{"compound": "Ge", "space_group": "Fd-3m", "system": "ordered alloy formed by replacing 1 out of every 16 Ge atoms with Sb, Ge15Sb (R3m), uncharged cell, stretched in the [111] direction with all other strains free to relax", "method": "RPBE", "remark": "not checked against measurements; earlier instabilities weren't tested", "ideal tensile strength (first maximum of the true stress) [GPa]": 9.24, "ε_eng at peak tensile stress [%]": 17.5, "Δσ_ideal/σ_ideal(pure host) [%]": -15.2}